Calculated properties

InGa3O6 (indium gallium oxide) [Cm, no. 8] by GGA-PBE => me* 0.20 mₑ
CuTaS3 (copper tantalum sulfide) [Pnma, no. 62], ε_biax = +1.2% in the (001) plane by GGA-PBEsol => hole conductivity effective mass (directional harmonic mean) 1.146 mₑ, elastic strain energy 1.870 meV/atom, mean in-plane stress σ∥ (positive = tensile) 1.398 GPa
Ca3Hf3Al2C2 (calcium hafnium aluminum carbide) [P-4m2, no. 115] by GGA-PBE => mean atomic volume 20.6 Å3/atom
GeSn5N8 [Pm] by GGA-PBEsol => mean atomic volume 15.6 Å3/atom
SnSiO4 [C2], +3% uniaxial strain along [001] by GGA-PBE => mean atomic volume 18.0 Å3/atom
In3GaAs4 (indium gallium arsenide) [P-43m, no. 215], +1.6% [111] uniaxial strain, lateral dimensions fixed by GGA-PBE => mean nearest-neighbour distance 2.593 Å, shortest bond length from In to its first coordination sphere 2.679 Å, distance from In to its farthest first-shell neighbor 2.693 Å
Pb2BiNbO6 (lead bismuth niobium oxide) [Pmm2, no. 25] by LDA (remark: doubtful: it includes the strain energy of another functional's geometry) => E_f -1.90 eV/atom
Mo1 S2 Te2 W1 [P-6m2, no. 187] by r2SCAN+rVV10 => E_f -0.49 eV/atom
TaNbN2 (tantalum niobium nitride) [Pmm2, no. 25] by GGA-PBEsol => bulk modulus 351 GPa
B2 N1 P1 [P-6m2, no. 187] by GW (G₀W₀@PBE) => theoretical Eg (direct) 0.895 eV
Ca2TiSnO6 (calcium titanium tin oxide) [P4/mmm, no. 123] by optB88-vdW => theoretical Eg (direct) 2.398 eV
Pb2Al intermetallic [I4/mmm, no. 139], with the lattice vectors of Sn2Al by GGA-PBE => theoretical E_gap 0.00 eV
CaCu5-type YCo5 by RPBE => total magnetic moment per atom 1.18 μ_B/atom [experiment: saturation moment per atom = 1.38 μB]
W2TiRuO8 (tungsten titanium ruthenium oxide) [P2/m, no. 10], +3% (001) biaxial strain, out-of-plane dimension fixed by r²SCAN => density of states within about 0.4 eV of the Fermi energy 0.440 states/eV per atom
SrEu [Cmmm] by WC => total magnetic moment per atom 0.00 μ_B/atom
C6 Si5 Ta1 [Pm, no. 6] by GGA-PBE => mass density 4.878 g/cm^3, mean nearest-neighbour distance 1.912 Å, lattice constant a 5.477 Å, lattice parameter b 3.136 Å, length of lattice vector c 7.797 Å, lattice parameter β (conventional cell) 90.02 °